DFT results

Q: What does PBE give for Al2 As1 Ga2 P3 in Pm, No. 6?
A: The average volume per atom is 21.5 Å³ per atom.